First-principles data

double perovskite Sr₂NdTaO₆ | r2SCAN | effective mass of holes at an angle of 26° to [101]: 4.8 m₀ | hole effective mass along the b axis: 5.5 m₀ | effective mass of holes at an angle of 9° to [101̄]: 7.2 m₀
LiMgCd6 in P-6m2 | r2SCAN | density of states at the Fermi level: 0.26 per eV per atom